DFT results

formula, case, functional, remark, "piezoelectric strain coefficient d33,f of a clamped thin film, normal to the film plane [pm/V]"
polar orthorhombic (Pca21) Hf0.5Zr0.5O2 with Sr on 6.25% of the cation sites and compensating vacancies on 3.12% of the O sites, "(111) film at -2% biaxial strain, one quasi-random Hf15Zr15Sr2O62 cell, single domain, axis 1 the long one and 3 along the polarization as counted from fluorite", DFT-r2SCAN, not checked against measurements, -5.87